At the LAK + Landauer transport level, Ti-decorated Σ3 (111)[1-10] STGB of BCC W (sitting substitutionally on W positions, solute excess counted as 1.44 solute atoms per nm²) (remark: the same calculation in r2SCAN missed its lab check on pure metals' clean boundaries; the solute hardly binds there; the solute's site lies off the boundary plane; the functionals differ widely on the added resistance; may not be converged) shows a specific resistance added to the clean boundary's of -0.050 fΩ m², a specific resistance of 1.63 fΩ m², a mean electron reflection probability of 54.5 % and a Landauer conductance per area of 0.3352 ×10¹⁵ S/m².
According to r²SCAN + Landauer transport, Cu at the (114)[1-10] Σ9 STGB of fcc Ir (sitting substitutionally on Ir positions, solute excess counted as 3.19 solute atoms per nm²) (remark: this method missed its lab check on pure metals' clean boundaries; a lower structure may exist; may not be converged) has a specific resistance added to the clean boundary's of 0.049 fΩ m², a specific resistance of 0.599 fΩ m², a mean electron reflection probability of 55.1 % and a Landauer conductance per area of 0.9202 ×10¹⁵ S/m².
According to LAK + Landauer transport, substitutional Mg on Al sites at the Σ3 (111)[1-10] STGB in CsCl-structured NiAl (solute coverage of 7.04 nm⁻²) (remark: the same calculation in r2SCAN missed its lab check on pure metals' clean boundaries; may not be converged) has a specific resistance added to the clean boundary's of 0.751 fΩ m², a specific resistance of 1.47 fΩ m², a mean electron reflection probability of 61.3 % and a Landauer conductance per area of 0.4173 ×10¹⁵ S/m².
According to PBEsol + Landauer transport, H at the grain boundary of a Σ5 (001) twist bicrystal of fcc Cu (interstitial dopant, areal concentration 3.13×10¹⁸ m⁻²) (remark: the same calculation in r2SCAN missed its lab check on pure metals' clean boundaries; may not be converged) has a specific resistance added to the clean boundary's of 0.068 fΩ m².
According to LDA + Landauer transport, Ni at the Σ3(112)[1-10] symmetric tilt GB in fcc Rh (sitting substitutionally on Rh positions, solute excess counted as 1.41 solute atoms per nm²) (remark: the same calculation in r2SCAN missed its lab check on pure metals' clean boundaries; what a magnetic solute adds depends strongly on the functional; the functionals differ on the solute's moment; may not be converged; its magnetic state is unsure) has a specific resistance added to the clean boundary's of 0.009 fΩ m², a specific resistance of 0.393 fΩ m², a mean electron reflection probability of 47.4 % and a Landauer conductance per area of 1.208 ×10¹⁵ S/m².
At the LAK + Landauer transport level, Ag at the Σ13 (431)[-111] symmetric tilt grain boundary in bcc Mo (substituting for Mo, 3.95 solute atoms per nm²) (remark: the same calculation in r2SCAN missed its lab check on pure metals' clean boundaries; may not be converged) shows a specific resistance added to the clean boundary's of 0.111 fΩ m², a specific resistance of 0.973 fΩ m², a mean electron reflection probability of 52.5 % and a Landauer conductance per area of 0.5397 ×10¹⁵ S/m².